Formula & Space group & Functional & Formation energy per atom [eV per atom] \\
\hline
Ag1 Cu2 Sn1 & P$\bar{6}$m2 & DFT (r2SCAN) & 0.21 \\
As3 Tl1 Y2 & P$\bar{6}$m2 & DFT (PBEsol) & -0.78 \\
Cd1 Mg2 O5 Zn2 & R3m & MACE-MPA-0 (machine-learned potential) & -1.93 \\
AlIn3As4 & P-43m & SevenNet-l3i5 (machine-learned potential) & -0.30 \\